KNb3O8 (potassium triniobate) in P2_1/m; DD-r2SCANH with spin-orbit coupling; DD-r2SCANH minimum direct gap minus fundamental gap: 0.32 eV
CuSi2N3 in Cmc21; DD-r2SCANH with spin-orbit coupling; DD-r2SCANH minimum direct gap minus fundamental gap: 0.29 eV
Tl2TiO5 in Pnma; DD-r2SCANH with spin-orbit coupling; DD-r2SCANH minimum direct gap minus fundamental gap: 0.00 eV
Na2MoO4 (sodium molybdate) in Fd-3m; DD-r2SCANH with spin-orbit coupling; DD-r2SCANH minimum direct gap minus fundamental gap: 0.02 eV
CdLu2Se4 in Fd-3m; DD-r2SCANH with spin-orbit coupling; DD-r2SCANH minimum direct gap minus fundamental gap: 0.00 eV
AsCuRb2 in Cmcm; DD-r2SCANH with spin-orbit coupling; DD-r2SCANH minimum direct gap minus fundamental gap: 0.00 eV
AuRb5Se2 in I4/mcm; DD-r2SCANH with spin-orbit coupling; DD-r2SCANH minimum direct gap minus fundamental gap: 0.00 eV
O3-NaScO2 in R-3m; DD-r2SCANH; DD-r2SCANH minimum direct gap minus fundamental gap: 0.74 eV
3R-MoSeS in R3m; DD-r2SCANH with spin-orbit coupling; DD-r2SCANH minimum direct gap minus fundamental gap: 0.61 eV
mercury indium sulfide thiospinel; DD-r2SCANH with spin-orbit coupling; DD-r2SCANH minimum direct gap minus fundamental gap: 0.24 eV
GaC2H6TeBr in P1; DD-r2SCANH with spin-orbit coupling; DD-r2SCANH minimum direct gap minus fundamental gap: 0.24 eV
3R-MoSe2 in R3m; DD-r2SCANH with spin-orbit coupling; DD-r2SCANH minimum direct gap minus fundamental gap: 0.39 eV
Cd3Cl16Zn7 in Pm; DD-r2SCANH with spin-orbit coupling; DD-r2SCANH minimum direct gap minus fundamental gap: 0.12 eV
Tl3SbTe3 in P213; DD-r2SCANH with spin-orbit coupling; DD-r2SCANH minimum direct gap minus fundamental gap: 0.26 eV
CdF6MgRb2 in P4/mmm; DD-r2SCANH with spin-orbit coupling; DD-r2SCANH minimum direct gap minus fundamental gap: 0.65 eV
perovskite praseodymium scandate; DD-r2SCANH (remark: 4f levels left out); DD-r2SCANH minimum direct gap minus fundamental gap: 0.00 eV